Simulation summary

Q: What does r²SCAN give for Re at the Σ19 (116) symmetric tilt grain boundary about [1-10] in bcc Mo (Mo-site substitution, d = 0.9 Å from the GB plane, GB area per solute 0.61 nm²) (remark: this method missed its lab check)?
A: The segregation energy ΔE_seg from a bulk Mo substitutional site (negative if bound) is -0.41 eV.

Task: estimate the ωB97M-V//ωB97X-D3(BJ) result for the gas-phase dissociative electron attachment e⁻ + SnH(OMe)2 → SnH(OMe)⁻ + OCH3 (remark: not checked against measurements).
Answer: minimum energy thermochemically required for the reaction at 0 K 0.82 eV